Computed values

AlMn₃B₄ (Pmmm)
functional: r2SCAN meta-GGA
shear modulus: 142 GPa
elastic modulus: 326 GPa

CdTb₂S₄ (Fd3̄m)
functional: r2SCAN meta-GGA
shear modulus: 24 GPa
elastic modulus: 65 GPa

HfMnAs (Pnma)
functional: r2SCAN meta-GGA
shear modulus: 76 GPa
elastic modulus: 192 GPa

Zn2Ge2As3P (C2)
functional: r2SCAN meta-GGA
shear modulus: 47 GPa
elastic modulus: 115 GPa